Computed values

single Rh adatom at a square-microfacet (A-type) step on the Cu(111) surface by transition-state theory on PBEsol with r2SCAN+rVV10's prefactor (remark: the same calculation in r2SCAN+rVV10 missed its lab check on barriers; the adatom is metastable, as it's lower once it enters or rearranges the surface; only a scale, as the barrier is under 3 kT) -> k_terrace per path for hopping (T = 250 °C) 2.5e+11 s⁻¹, k_terrace per path for hopping (T = 400 °C) 4e+11 s⁻¹
Ir/Ir(111), single adatom at a B-type step with alternating Ir and Ni edge atoms by transition-state theory on PBEsol (remark: the same calculation in r2SCAN+rVV10 missed its lab check on barriers; the adatom is metastable, as it's lower once it enters or rearranges the surface; the added element's arrangement is assumed) -> k_terrace per path for hopping (T = 25 °C) 290000 s⁻¹, k_terrace per path for hopping (T = 100 °C) 7.3e+06 s⁻¹, k_terrace per path for hopping (T = 250 °C) 2.9e+08 s⁻¹, k_terrace per path for hopping (T = 400 °C) 2.2e+09 s⁻¹
single Ru adatom at a square-microfacet (A-type) step on the Co(0001) surface by transition-state theory on r2SCAN+rVV10 with RPBE's prefactor (remark: this method missed its lab check on barriers; only a scale, as the barrier is under 3 kT) -> k_terrace per path for hopping (T = 25 °C) 5.4e+11 s⁻¹, k_terrace per path for hopping (T = 100 °C) 6.9e+11 s⁻¹, k_terrace per path for hopping (T = 250 °C) 9.3e+11 s⁻¹, k_terrace per path for hopping (T = 400 °C) 1.1e+12 s⁻¹
a single Rh adatom at a B step (with a triangular microfacet), with Si in every second site of its edge, of Rh(111) by transition-state theory on RPBE with PBEsol's prefactor (remark: the same calculation in r2SCAN+rVV10 missed its lab check on barriers; the added element's arrangement is assumed) -> k_terrace per path for hopping (T = 25 °C) 4.1e+09 s⁻¹, k_terrace per path for hopping (T = 100 °C) 1.4e+10 s⁻¹, k_terrace per path for hopping (T = 250 °C) 6.1e+10 s⁻¹
a single Au adatom at a B step (with a triangular microfacet) of Au(111) by transition-state theory on RPBE with r2SCAN+rVV10's prefactor (remark: the same calculation in r2SCAN+rVV10 missed its lab check on barriers) -> k_terrace per path for hopping (T = 25 °C) 3.1e+10 s⁻¹, k_terrace per path for hopping (T = 100 °C) 6.6e+10 s⁻¹
a single Ti adatom at an A step (with a square microfacet) of Ru(0001) by transition-state theory on r2SCAN+rVV10 with PBEsol's prefactor (remark: this method missed its lab check on barriers; the slab's magnetism may be an artefact) -> k_terrace per path for hopping (T = 25 °C) 5.7e+06 s⁻¹, k_terrace per path for hopping (T = 100 °C) 8.5e+07 s⁻¹, k_terrace per path for hopping (T = 250 °C) 1.9e+09 s⁻¹, k_terrace per path for hopping (T = 400 °C) 1.1e+10 s⁻¹
single Co adatom at a square-microfacet (A-type) step on the Al(111) surface by transition-state theory on PBEsol with r2SCAN+rVV10's prefactor (remark: the same calculation in r2SCAN+rVV10 missed its lab check on barriers; the adatom is metastable, as it's lower once it enters or rearranges the surface) -> k_terrace per path for hopping (T = 25 °C) 4.1e+08 s⁻¹, k_terrace per path for hopping (T = 100 °C) 2.5e+09 s⁻¹, k_terrace per path for hopping (T = 250 °C) 2e+10 s⁻¹, k_terrace per path for hopping (T = 400 °C) 6.3e+10 s⁻¹
single Ti adatom at a square-microfacet (A-type) step on the Ni(111) surface by transition-state theory on RPBE (remark: the same calculation in r2SCAN+rVV10 missed its lab check on barriers) -> k_terrace per path for hopping (T = 25 °C) 4.9e+10 s⁻¹, k_terrace per path for hopping (T = 100 °C) 1.1e+11 s⁻¹
a single Mo adatom at a close-packed step, with Ag in every second site of its edge, of Mo(110) by transition-state theory on RPBE with r2SCAN+rVV10's prefactor (remark: the same calculation in r2SCAN+rVV10 missed its lab check on barriers; the adatom is metastable, as it's lower once it enters or rearranges the surface; the added element's arrangement is assumed) -> k_terrace per path for hopping (T = 25 °C) 36 s⁻¹, k_terrace per path for hopping (T = 100 °C) 5200 s⁻¹, k_terrace per path for hopping (T = 250 °C) 1.5e+06 s⁻¹, k_terrace per path for hopping (T = 400 °C) 3.4e+07 s⁻¹
single Ru atom adsorbed at a close-packed step of Ta(110) by transition-state theory on PBEsol (remark: the same calculation in r2SCAN+rVV10 missed its lab check on barriers) -> k_terrace per path for hopping (T = 25 °C) 28 s⁻¹, k_terrace per path for hopping (T = 100 °C) 4000 s⁻¹, k_terrace per path for hopping (T = 250 °C) 1.2e+06 s⁻¹, k_terrace per path for hopping (T = 400 °C) 2.7e+07 s⁻¹
a single Ru adatom at an A step (with a square microfacet) of Pt(111) by transition-state theory on r2SCAN+rVV10 with PBEsol's prefactor (remark: this method missed its lab check on barriers; the adatom is metastable, as it's lower once it enters or rearranges the surface; the slab's magnetism may be an artefact) -> k_terrace per path for hopping (T = 25 °C) 7.6e+08 s⁻¹, k_terrace per path for hopping (T = 100 °C) 4e+09 s⁻¹, k_terrace per path for hopping (T = 250 °C) 2.6e+10 s⁻¹, k_terrace per path for hopping (T = 400 °C) 7.5e+10 s⁻¹